r2SCAN+SOC gives the (11-20) surface plane of AlGaPdLa (space group R3m) (4.2 Å thick film) a surface energy σ of 1.3 J m⁻². PET-OMat-S (machine-learned potential) predicts that AlCuAg2Sc4 (space group R-3m) has a C44 of 29.65 GPa, a Poisson's ratio (Voigt–Reuss–Hill average) of 0.318, a longitudinal acoustic velocity (polycrystalline average) of 4.889 km s⁻¹, a polycrystalline transverse sound velocity of 2.526 km s⁻¹ and a Debye characteristic temperature from elastic data of 313.1 K. optPBE-vdW predicts that In4AuNi (space group P4/mmm) has a mean density of states in a window of roughly ±0.4 eV centred on EF of 0.441 states/eV per atom. GGA-PBEsol gives Si2SO3 (space group C2) a Debye characteristic temperature from elastic data of 454.0 K. r²SCAN gives the (010) surface plane of ReSrBa2O6 (space group C2/m) (11.9 Å thick film) a mean density of states in a window of roughly ±0.2 eV centred on EF of 0.577 states/eV per atom. HSE gives a (100) film of Ba2Cu2O3 (about 13 Å thick (on the ordered crystal's own axes), with Sr for the outermost Ba) a calculated minimum direct band gap of 3.277 eV. PET-OMAD-S (machine-learned potential) predicts that the neutral vanadium vacancy in V2Ti3C5 (space group C2/m) (30-atom supercell, elemental reference states) has a formation enthalpy of 6.8 eV. HSE gives the (100) surface plane of CuNiSc (space group Cmcm) (7.9 Å thick film) a calculated electronic band gap of 0.0 eV. r2SCAN+SOC predicts that Rb2ZnGe (space group Cmcm) has a calculated electronic band gap of 0.7 eV. rev-vdW-DF2 predicts that AuSrP (space group P213) has a harmonic mean of the directional hole effective masses of 0.640 m_0. vdW-DF3-opt1 gives the (100) surface of MgHfBi (space group P4/nmm) (8.7 Å film) (remark: doubtful: it includes the strain energy of another functional's geometry) a surface energy σ of 1.2 J m⁻². r2SCAN+D3(BJ) gives a nanosheet of TeAsCl (space group P63mc) (2L) a mean distance to the closest neighbouring atom of 2.738 Å, an out-of-plane distance between the outermost atoms of 9.473 Å and an average layer spacing d_avg of 6.326 Å. HSEsol predicts that the (010) surface of Cd2HgS2Se (space group Imm2) (4.2 Å film) (remark: doubtful: it includes the strain energy of another functional's geometry) has a surface energy σ of 0.3 J m⁻². HSE predicts that the (100) surface of Mg4PtCu (space group I422) (12.8 Å film) has a vacuum work function of 3.4 eV. DFT-LDA predicts that digallium pentatelluride (space group C2/m) (remark: doubtful: the gap is so narrow that the bands may be inverted) has a harmonic mean of the directional hole effective masses of 0.231 m_0. PBEsol+SOC gives the (10-10) surface of RbFeMo2O8 (space group P-3) (4.9 Å film) (remark: not the ground state) a surface energy σ of 0.3 J m⁻². PET-MAD-S 1.6 (machine-learned potential) gives a neutral phosphorus antisite on the copper site in Cu3Na2FrP2 (space group R-3m) (32-atom supercell, elemental reference states) a formation enthalpy of 1.2 eV. r²SCAN gives the (110) surface of Ga2PBi (space group I-42d) (10.4 Å film) a conduction band minimum below the vacuum level of 4.0 eV. r²SCAN predicts that a hafnium dopant on a lanthanum site in LaCaNaF6 (space group P3) (substituted fraction x = 1/6) has a substitutional energy of 4.6 eV. HSE gives K2S2O5 (space group P21/m) a calculated largest gap near EF of 4.867 eV and a calculated energy gap between occupied and unoccupied states of 4.867 eV. GGA-PBEsol predicts that ordered AgAl0.5Ga0.5Te2 (space group P21) has a formation energy per atom of -0.2 eV/atom. r²SCAN gives the neutral scandium vacancy (site 4 of 4) in ordered Sc0.5In0.125Ga0.375N (space group P3m1) (48-atom supercell) a cell spin magnetic moment of 3 μ_B and a maximum atom-resolved spin moment of 0.700 μ_B. rVV10 predicts that a neutral S vacancy (site 1 of 3) in Zr2TiS6 (space group P-3m1) (36-atom cell, from the pure elements) has a formation enthalpy of 2.3 eV. HSE predicts that Ta2Cu3O8 (space group P-1) (remark: not the ground state) has a bulk elastic modulus of 121 GPa.